Computed values

hydrogen-terminated silicon (100)-(2×1) with one hydrogen atom at each end of every dimer, band of the antisymmetric Si-O stretch of O bonded to C and Si (mixed with the skeletal bend at Si bonded to C, two O and Si; one mode per cell) at the reacting site after the step Si-H* + Si(nPr)(OMe)3 → Si-Si(nPr)(OMe)2* + MeOH, computational cell 1.2 nm² in area | r2SCAN+rVV10 (remark: the product may have lower forms) | band position (harmonic approximation) 811 1/cm | harmonic wavenumber with deuterium substituted for hydrogen 773 1/cm
α-cristobalite SiO2(101) with 4.9 single silanols per nm², band of the torsion of OH bonded to Si (the lower in wavenumber of 2 such; one mode per cell) at the reacting site after the step O-H* + SiPh(OMe)3 → O-SiPh(OMe)2* + MeOH, 1.6 nm² cell | PBEsol (remark: such values missed their lab check in r2SCAN+rVV10; the product may have lower forms; less sure, as it couples to atoms that were held) | band position (harmonic approximation) 693 1/cm